Calculated properties

HSE06+D3(BJ) predicts that a Te-on-Se substitution (site 2 of 4) in Hf2 Se8 Ta1 Ti1 (P2/m, monoclinic) (substitution level 1/16) has a DOS near EF (about ±0.4 eV) of 0.267 states/eV per atom. DFT-PBEsol gives Pb on a lattice site in α-Sn (substitution level 1/32) a DOS near EF (about ±0.4 eV) of 0.099 states/eV per atom. DFT (LDA) gives Hf2 Nb1 O8 Ta1 (Cmm2, orthorhombic) a DOS near EF (about ±0.4 eV) of 0.549 states/eV per atom. DFT-HSE06 gives a neutral C vacancy in Al2 C1 N2 Ti5 (R3̄m, rhombohedral) (simulation box of 40 atoms) a DOS near EF (about ±0.4 eV) of 0.379 states/eV per atom. DFT-r2SCAN gives Co3 Si1 (Pm3̄m, cubic) a DOS near EF (about ±0.4 eV) of 0.863 states/eV per atom, a spin polarisation in the vicinity of the Fermi level of -50.53 % and a maximum local spin moment of 1.573 Bohr magnetons. DFT-r2SCAN gives a neutral Cu vacancy (site 1 of 5) in Cu14 In1 Zn1 (P4/mmm, tetragonal) (simulation box of 32 atoms) a DOS near EF (about ±0.4 eV) of 0.295 states/eV per atom. DFT-r2SCAN gives a neutral Nb vacancy in Ir2 Nb1 W1 (Pmmm, orthorhombic) (simulation box of 32 atoms) a DOS near EF (about ±0.4 eV) of 0.745 states/eV per atom. optB88-vdW gives Ga1 Hf2 Mn3 (P6₃/mmc, hexagonal) a DOS near EF (about ±0.4 eV) of 1.012 states/eV per atom. BEEF-vdW gives Ge14 Sb1 Se20 (R3̄, rhombohedral) a DOS near EF (about ±0.4 eV) of 0.470 states/eV per atom. r2SCAN-L gives Ga1 O1 Y3 (Cmcm, orthorhombic) a DOS near EF (about ±0.4 eV) of 0.716 states/eV per atom. DFT (LDA) gives a Pt-on-Pd substitution in In1 La2 Pd2 (P4/mbm, tetragonal) (substitution level 1/12) a DOS near EF (about ±0.4 eV) of 0.672 states/eV per atom. HSE06+D3(BJ) predicts that a neutral native Te interstitial in Se7 Ta1 Te1 Zr3 (Cm, monoclinic) (simulation box of 36 atoms) has a DOS near EF (about ±0.4 eV) of 0.203 states/eV per atom. DFT-PBEsol gives a Cd-on-Ag substitution (3-fold site) in Ag5 O6 Pb2 (P3̄1m, trigonal) (substitution level 1/10) a DOS near EF (about ±0.4 eV) of 0.157 states/eV per atom. DFT (LDA) predicts that Al1 As2 Ga3 In2 Sb4 (C222, orthorhombic) has a DOS near EF (about ±0.4 eV) of 0.401 states/eV per atom. DFT-PBEsol gives Au1 Cu3 Ir2 Ni10 (Pmmm, orthorhombic) a DOS near EF (about ±0.4 eV) of 1.560 states/eV per atom and an E_mix (ref. IrNi₅Cu₂ and IrNi₅Au₂, both Immm) of 6.518 meV per atom. HSE06+D3(BJ) gives S1 Se4 Ta1 Te1 Zr2 (Cm, monoclinic) a DOS near EF (about ±0.4 eV) of 0.292 states/eV per atom and an E_mix (ref. Zr₂TaSe₅Te and Zr₂TaS₅Te, both Cm) of 3.984 meV per atom. DFT-HSE06 predicts that Hf substituting for Zr (site 3 of 3) in Zr5Ru6Al (C2/m) (1 in 10) has a DOS near EF (about ±0.4 eV) of 0.194 states/eV per atom. optB88-vdW predicts that a Sr-on-La substitution (next to 4 Al and 4 Mg) in Al2 La3 Mg1 (P3̄m1, trigonal) (substitution level 1/18) has a DOS near EF (about ±0.4 eV) of 0.807 states/eV per atom. DFT-r2SCAN gives PtAu2Zn (P4mm) a DOS near EF (about ±0.4 eV) of 0.284 states/eV per atom. WC gives Pd substituting for Al in MnAl12 (Im-3) (1 in 24) a DOS near EF (about ±0.4 eV) of 0.382 states/eV per atom. DFT-r2SCAN predicts that a Pd-on-Au substitution (next to 5 Au, 1 Cu and 5 In) in Au6 Cu1 In3 (R3̄, rhombohedral) (substitution level 1/24) has a DOS near EF (about ±0.4 eV) of 0.302 states/eV per atom. DFT-HSE06 predicts that a neutral Ga antisite on the Y site in Ga1 Ge3 Ir4 Y2 (P4̄m2, tetragonal) (simulation box of 30 atoms) has a DOS near EF (about ±0.4 eV) of 0.340 states/eV per atom. HISS gives hexagonal Sb₂Te a DOS near EF (about ±0.4 eV) of 0.102 states/eV per atom. SOGGA11 predicts that Cr1 Ti1 V2 (P4/mmm, tetragonal) has a DOS near EF (about ±0.4 eV) of 1.439 states/eV per atom. DFT-PBEsol predicts that Al1 Si2 Ta5 (I4/mcm, tetragonal) has a DOS near EF (about ±0.4 eV) of 0.294 states/eV per atom. DFT (LDA) gives Ca2 Cu1 La1 (P4mm, tetragonal) a DOS near EF (about ±0.4 eV) of 1.117 states/eV per atom. DFT-PBEsol gives a Mn-on-Fe substitution (site 1 of 3) in Co2 Fe3 Ni3 (P4mm, tetragonal) (x_Mn = 8.33%) (remark: doubtful) a DOS near EF (about ±0.4 eV) of 1.212 states/eV per atom, a spin polarisation in the vicinity of the Fermi level of -32.13 %, a net μ_spin per cell of 41.4 Bohr magnetons and a maximum local spin moment of 2.641 Bohr magnetons. DFT-PBEsol predicts that Si substituting for Al (9-fold site) in CoAgAl3 (P3m1) (1 in 27) has a DOS near EF (about ±0.4 eV) of 0.293 states/eV per atom. r2SCAN+rVV10 gives TiCo6Al5 (Cmmm) a DOS near EF (about ±0.4 eV) of 0.604 states/eV per atom. DFT-r2SCAN gives a Zn-on-Cu substitution in Al2 Cu1 Fe1 Ir2 Ti2 (P4̄m2, tetragonal) (substitution level 1/4) a DOS near EF (about ±0.4 eV) of 0.383 states/eV per atom. DFT-HSE06 predicts that Al2 Ga1 Zr1 (I4/mmm, tetragonal) has a DOS near EF (about ±0.4 eV) of 0.257 states/eV per atom. DFT-PBEsol predicts that InRhCu10 (Cm) has a DOS near EF (about ±0.4 eV) of 0.363 states/eV per atom and an E_mix (ref. RhCu₅ and InCu₅, both Amm2) of -48.16 meV per atom.